First-principles data

formula & space group & case & functional & remark & result \\
\hline
cubic diamond (C) & - & Pb_C & DFT-r2SCAN & - & N_unpaired (q = +1) 1; N_unpaired (q = 0) 0.0; m_loc(Pb), q = +1, PAW-sphere projection 0.12 μB \\
rhombohedral Sb₂Te₃ & - & Ruᵢ & r2SCAN+rVV10 & the spin is unsure; a lower state may be missing & N_unpaired (q = +1) 1; N_unpaired (q = -2) 0.0; m_loc(Ru), q = +1, PAW-sphere projection 0.44 μB \\
YAG (Al₅Y₃O₁₂) & Ia3̄d, no. 230 & Zn_Al, substitutional on Wyckoff letter d (multiplicity 24), surrounded by 4 oxygen atoms averaging 1.77 Å away & DFT-r2SCAN & - & N_unpaired (q = +2) 1; N_unpaired (q = 0) 1; N_unpaired (q = -1) 0.0 \\
zincblende InSb & - & Ti_In & r2SCAN+rVV10 & - & N_unpaired (q = +1) 0.0; N_unpaired (q = 0) 1; m_loc(Ti), q = 0, PAW-sphere projection 0.95 μB \\